Q: What does r2SCAN meta-GGA give for Bi impurity at the fcc-Cu Σ13(320)[001] STGB (solute swapped for a Cu atom 1.3 Å from the plane of the boundary, one per 0.69 nm² of boundary area) (remark: this method missed its lab check)?
A: The impurity segregation energy with respect to the substitutional position in bulk Cu (negative = attractive) is -0.61 eV.